Simulation summary

Compound	Symmetry	System	Theory	Remark	Result
Pd5S5O3	Cm, monoclinic	fixed Ni5S5O3 cell	r2SCAN	-	DOS near EF (about ±0.4 eV) 0.361 states/eV per atom
molybdenum(IV) telluride	P2_1/m, monoclinic	under 1 GPa	LDA	-	DOS near EF (about ±0.4 eV) 0.393 states/eV per atom
Pd3Te8	R-3, rhombohedral	-	PBEsol	-	DOS near EF (about ±0.4 eV) 0.504 states/eV per atom
Au4In3Sn3Sb2	R3m	+1% biaxial strain in the (0001) plane	PBEsol+D3(BJ)	-	DOS near EF (about ±0.4 eV) 0.441 states/eV per atom
Au8In3Sn	R3m, rhombohedral	-	optB88-vdW	-	DOS near EF (about ±0.4 eV) 0.411 states/eV per atom
HfZrTi2Si8	Pm, monoclinic	biaxially strained by -0.8% in the (100) plane	LAK	-	DOS near EF (about ±0.4 eV) 0.257 states/eV per atom
Sr3Au2Sn3Pb	P1	Cm order with 33% unlike pairs	HSE06	-	DOS near EF (about ±0.4 eV) 0.335 states/eV per atom
MoWTl2O8	Immm, orthorhombic	-	rMS-RPBEl	-	DOS near EF (about ±0.4 eV) 0.298 states/eV per atom
Zr2Pt2Se5Te3	P3m1, trigonal	biaxially strained by +2.4% in the (0001) plane	rMGGAC	-	DOS near EF (about ±0.4 eV) 0.288 states/eV per atom
Ga3B4N4P3	R3m, rhombohedral	-	SCAN+rVV10	-	DOS near EF (about ±0.4 eV) 0.086 states/eV per atom
WCrNi6	Pmm2, orthorhombic	uniaxially strained by +1% along [010]	vdW-DF2	-	DOS near EF (about ±0.4 eV) 0.947 states/eV per atom; highest spin magnetic moment among all atomic sites 1.333 μ_B
In3Al2B2N7	I4mm, tetragonal	under 9 GPa	PBEsol	-	DOS near EF (about ±0.4 eV) 0.092 states/eV per atom
Ga5Te6	C2/m, monoclinic	-	HSE12s	-	DOS near EF (about ±0.4 eV) 0.257 states/eV per atom
Zr4TiTaN6	Amm2, orthorhombic	biaxially strained by -1% in the (100) plane	r2SCAN	-	DOS near EF (about ±0.4 eV) 0.333 states/eV per atom; elastic strain energy 4.603 meV per atom; average in-plane stress (tensile positive) -6.242 GPa
Nb4Al2BC	P312, trigonal	-	OFR2	-	DOS near EF (about ±0.4 eV) 0.356 states/eV per atom
Ba4Zn6TlInSn8	I-42m, tetragonal	-	SOGGA	doubtful	DOS near EF (about ±0.4 eV) 0.268 states/eV per atom
TiAlB4	P6/mmm, hexagonal	(11-20) plane strained biaxially by +3%, remaining dimensions unchanged	PBEsol	-	DOS near EF (about ±0.4 eV) 0.215 states/eV per atom; elastic strain energy 25.29 meV per atom; average in-plane stress (tensile positive) 15.08 GPa
Fe13Ir3	P4/mmm, tetragonal	-	HSE06	-	DOS near EF (about ±0.4 eV) 0.382 states/eV per atom; degree of spin polarisation around EF -47.21 %; highest spin magnetic moment among all atomic sites 3.214 μ_B
Cr13CoIr2	P4/mmm, tetragonal	fixed Fe13CoIr2 cell	r2SCAN	doubtful	DOS near EF (about ±0.4 eV) 0.556 states/eV per atom; degree of spin polarisation around EF 71.54 %; Hill-averaged shear modulus GH 133.8 GPa; Hill-averaged Young's modulus 326.0 GPa; single-crystal elastic constant C11 341.5 GPa; single-crystal elastic constant C12 124.4 GPa
MnPt5	Amm2, orthorhombic	-	r2SCAN	-	DOS near EF (about ±0.4 eV) 1.109 states/eV per atom; highest spin magnetic moment among all atomic sites 4.185 μ_B
WV2MoSe8	Cm, monoclinic	-	LDA	-	DOS near EF (about ±0.4 eV) 0.434 states/eV per atom
Cu3ZnAl2	Imma, orthorhombic	-	r2SCAN	-	DOS near EF (about ±0.4 eV) 0.168 states/eV per atom
Ti2NbMo5	P4/mmm, tetragonal	-	SOGGA11	-	DOS near EF (about ±0.4 eV) 0.971 states/eV per atom
NbAuGa	P-6m2, hexagonal	fixed ZrAuGa cell	OFR2	-	DOS near EF (about ±0.4 eV) 0.799 states/eV per atom